## Sn-for-In substitution with H introduced near the bixbyite In2O3(001)/amorphous Al2O3 heterointerface, in bixbyite In2O3, 0.9 Å from interface 1
HISS results
remark: one site in one model; one charge is only metastable; the same calculation in HSE06 missed its lab check
ε(+2/0) − E_VBM of bixbyite In2O3: 4.01 eV